Task: estimate the DFT (PBE) result for a HgMgSeTe(11-20) slab (R3m, no. 160) (6.7 Å thick).
Answer: ionization energy 5.36 eV